ZrNb4Ir5 (P4/mmm, #123) by r²SCAN → colour parameter L* 79, colour parameter a* -2, b* -5, CIE 1976 a,b chroma 5
KGaThBr6 (P-31c) by r²SCAN+rVV10 shifted to the HSE06 gap → photon energy hν at the 1 per micron onset of direct absorption 4.52 eV, theoretical offset of the absorption onset above the band gap 0.02 eV, photon energy hν at the 10 per micron onset of direct absorption 4.66 eV, coefficient of direct absorption for 589 nm light 0.00 per μm, ideal PCE at 0.5 μm absorber thickness (direct transitions only) 0.0 %
C24H34Cl2N4NiO4P2S4 (P-1) by r²SCAN+rVV10 → N–H nearest-neighbor distance 1.02 angstrom, H–C nearest-neighbor distance 1.08 angstrom, N–C nearest-neighbor distance 1.32 angstrom, nearest-neighbour spacing d(C–C) 1.39 angstrom, C–O nearest-neighbor distance 1.45 angstrom, P–O nearest-neighbor distance 1.58 angstrom
MnPt4CuGa2 (P4/mmm, #123) by r²SCAN → theoretical E_gap 0.0 eV